First-principles data

Within v2-sregTM, a neutral F interstitial in Rb2CrF5 (space group P4/mmm, #123) (32-atom cell) (remark: doubtful) is found to have a net spin moment of the cell of 0.003 μB and a largest spin moment on one atom of 2.539 μB.
Sn-site Hf in MgCu2SnTe4 (space group I-42m, #121) (1 in 4) was studied in DFT (r2SCAN), where its calculated widest gap near the Fermi level equals 0.553 eV and its calculated gap between filled and empty levels equals 0.553 eV.